## Cu3Hf (Pm-3m)
vdW-DF-cx results
mean density of states in a window of roughly ±0.4 eV centred on EF: 0.994 states/eV per atom

## PbSnIr (P4/nmm), m/n superlattice, m = 1, n = 1
rSCAN results
mean density of states in a window of roughly ±0.4 eV centred on EF: 0.410 states/eV per atom

## ordered Hf0.5Zr0.5NiGe2 (P4mm)
LDA results
mean density of states in a window of roughly ±0.4 eV centred on EF: 0.628 states/eV per atom

## In4AlBP2Bi4 (C222), m/n superlattice, m = 1, n = 1
PBEsol results
mean density of states in a window of roughly ±0.4 eV centred on EF: 0.133 states/eV per atom

## PtNiLa2Ge4 (Amm2), m/n superlattice, m = 1, n = 1
r2SCAN results
mean density of states in a window of roughly ±0.4 eV centred on EF: 0.396 states/eV per atom

## NbTaS (P21/m), m/n superlattice, m = 2, n = 2
GAM results
mean density of states in a window of roughly ±0.4 eV centred on EF: 0.554 states/eV per atom

## Hf2ZrScNb4 (Cmm2), 1 + 1 superlattice
r2SCAN results
mean density of states in a window of roughly ±0.4 eV centred on EF: 1.395 states/eV per atom

## La2Ir3NiAs4 (P-4m2)
MS-PBEl results
mean density of states in a window of roughly ±0.4 eV centred on EF: 0.601 states/eV per atom

## Al5Cu (P4/mmm)
PBEsol results
mean density of states in a window of roughly ±0.4 eV centred on EF: 0.369 states/eV per atom

## ordered NdCd0.5Hg0.5 (P4/mmm), m/n superlattice, m = 1, n = 1
r2SCAN+SOC results
remark: doubtful: differences from other cells or methods may come from unequal k-meshes, smearings or other settings
mean density of states in a window of roughly ±0.4 eV centred on EF: 2.032 states/eV per atom
maximum site-projected spin moment: 3.136 μB
largest absolute orbital contribution to an atom's magnetic moment: 1.110 μB

## Cu3MgBa2Sb2P2 (Pmm2), m/n superlattice, m = 1, n = 1
r2SCAN results
mean density of states in a window of roughly ±0.4 eV centred on EF: 0.185 states/eV per atom

## RhV (Cmmm)
r2SCAN results
mean density of states in a window of roughly ±0.4 eV centred on EF: 0.752 states/eV per atom

## HgIn4SeTeS (P2/m), m/n superlattice, m = 1, n = 1
HSE06 results
mean density of states in a window of roughly ±0.4 eV centred on EF: 0.284 states/eV per atom

## CaLaCu2Ge4 (Amm2)
HISS results
mean density of states in a window of roughly ±0.4 eV centred on EF: 0.224 states/eV per atom

## argentic fluoride (Immm)
r2SCAN+D3(BJ) results
mean density of states in a window of roughly ±0.4 eV centred on EF: 0.569 states/eV per atom

## Al2Co2Ge (P-3m1)
vdW-DF-cx results
mean density of states in a window of roughly ±0.4 eV centred on EF: 0.609 states/eV per atom

## Ti2RuIr (Fm-3m)
vdW-DF2 results
mean density of states in a window of roughly ±0.4 eV centred on EF: 1.253 states/eV per atom

## ZrHfCrSe (Amm2), 1 + 1 superlattice
HSE06 results
remark: doubtful: a missing or small moment may come from starting with too little spin, or none
mean density of states in a window of roughly ±0.4 eV centred on EF: 0.381 states/eV per atom

## Ti2C (I41/amd)
r2SCAN+rVV10 results
mean density of states in a window of roughly ±0.4 eV centred on EF: 0.672 states/eV per atom

## Y4GePTe2 (Cmmm)
MS-B86bl results
mean density of states in a window of roughly ±0.4 eV centred on EF: 0.262 states/eV per atom

## GaAl2WTi2 (C2/m)
LDA results
mean density of states in a window of roughly ±0.4 eV centred on EF: 0.729 states/eV per atom

## AuHf3 (P4/mmm)
SCAN results
mean density of states in a window of roughly ±0.4 eV centred on EF: 0.815 states/eV per atom

## MnVNbZr (P4/mmm), m/n superlattice, m = 1, n = 1
r2SCAN results
mean density of states in a window of roughly ±0.4 eV centred on EF: 0.926 states/eV per atom

## L12 PtNi3 (Pm-3m)
PBEsol results
mean density of states in a window of roughly ±0.4 eV centred on EF: 1.531 states/eV per atom
spin polarization near the Fermi level: -48.76 %
maximum site-projected spin moment: 0.681 μB
magneto-crystalline anisotropy energy per atom (positive values indicate an easy axis): 0.000 meV per atom
magnetocrystalline anisotropy constant K (K > 0 for an easy axis): 0.000 MJ/m³
orbital moment m_orb of the most strongly magnetic element: 0.024 μB